perovskite calcium hafnate / DFT (r2SCAN) / electrons' distance to the next band at their edge 0.15 eV / holes' least distance to the next band, among the states near their edge 0.00 eV / hole mass in the lightest direction 0.70 mₑ / hole mass in the heaviest direction 3.67 mₑ / distance from the holes' edge to the other spin's 0.00 eV / holes' distance to the next band at their edge 0.05 eV
YMoB4 (space group Pbam) / r²SCAN+rVV10 / electrons' distance to the next band at their edge 0.35 eV / holes' least distance to the next band, among the states near their edge 0.00 eV / hole mass in the lightest direction 0.22 mₑ / hole mass in the heaviest direction 2.31 mₑ / distance from the holes' edge to the other spin's 0.00 eV / holes' distance to the next band at their edge 0.34 eV
elpasolite cesium silver antimony chloride / r²SCAN+rVV10 / electrons' distance to the next band at their edge 2.10 eV / holes' least distance to the next band, among the states near their edge 1.18 eV / hole mass in the lightest direction 0.42 mₑ / hole mass in the heaviest direction 0.42 mₑ / distance from the holes' edge to the other spin's 0.00 eV / holes' distance to the next band at their edge 1.28 eV
2H-cadmium iodide (space group P-3m1, #164) / r²SCAN+rVV10 / electrons' distance to the next band at their edge 2.76 eV / holes' least distance to the next band, among the states near their edge 0.00 eV / hole mass in the lightest direction 0.69 mₑ / hole mass in the heaviest direction 2.44 mₑ / distance from the holes' edge to the other spin's 0.00 eV / holes' distance to the next band at their edge 0.25 eV
Cs3I7Sn2 (space group I4/mmm, #139) / r²SCAN+rVV10 / electrons' distance to the next band at their edge 0.04 eV / holes' least distance to the next band, among the states near their edge 0.27 eV / hole mass in the lightest direction 0.09 mₑ / distance from the holes' edge to the other spin's 0.00 eV / holes' distance to the next band at their edge 0.29 eV
BeCa2N2 (space group P2_1/c, #14) / DFT (r2SCAN) / electrons' distance to the next band at their edge 0.23 eV / holes' least distance to the next band, among the states near their edge 0.12 eV / hole mass in the lightest direction 0.99 mₑ / hole mass in the heaviest direction 1.80 mₑ / distance from the holes' edge to the other spin's 0.00 eV / holes' distance to the next band at their edge 0.18 eV
Ag2HgSSnTe3 (space group Cm, #8) / r²SCAN+rVV10 / electrons' distance to the next band at their edge 1.80 eV / holes' least distance to the next band, among the states near their edge 0.00 eV / hole mass in the lightest direction 0.22 mₑ / hole mass in the heaviest direction 1.52 mₑ / distance from the holes' edge to the other spin's 0.00 eV / holes' distance to the next band at their edge 0.24 eV
cubic magnesium metasilicate perovskite / DFT (r2SCAN) / electrons' distance to the next band at their edge 2.63 eV / holes' least distance to the next band, among the states near their edge 0.00 eV / hole mass in the lightest direction 1.44 mₑ / hole mass in the heaviest direction 1.44 mₑ / distance from the holes' edge to the other spin's 0.00 eV / holes' distance to the next band at their edge 0.00 eV
N2O3Ti3 (space group Cmcm, #63) / DFT (r2SCAN) / electrons' distance to the next band at their edge 0.20 eV / holes' least distance to the next band, among the states near their edge 0.35 eV / hole mass in the lightest direction 0.78 mₑ / hole mass in the heaviest direction 1.67 mₑ / distance from the holes' edge to the other spin's 0.00 eV / holes' distance to the next band at their edge 0.45 eV
CsBr3 (space group Pnma) / DFT (r2SCAN) / electrons' distance to the next band at their edge 0.00 eV / holes' least distance to the next band, among the states near their edge 0.00 eV / hole mass in the lightest direction 1.75 mₑ / hole mass in the heaviest direction 30.92 mₑ / distance from the holes' edge to the other spin's 0.00 eV / holes' distance to the next band at their edge 0.00 eV
HfSnO4 (space group Cmmm) / r²SCAN+rVV10 / electrons' distance to the next band at their edge 1.99 eV / holes' least distance to the next band, among the states near their edge 0.52 eV / hole mass in the lightest direction 1.70 mₑ / hole mass in the heaviest direction 2.06 mₑ / distance from the holes' edge to the other spin's 0.00 eV / holes' distance to the next band at their edge 0.61 eV
sodium thiocyanate (NaSCN) (space group Pnma, #62) / DFT (r2SCAN) / electrons' distance to the next band at their edge 0.03 eV / holes' least distance to the next band, among the states near their edge 0.00 eV / hole mass in the lightest direction 0.82 mₑ / hole mass in the heaviest direction 11.08 mₑ / distance from the holes' edge to the other spin's 0.00 eV / holes' distance to the next band at their edge 0.03 eV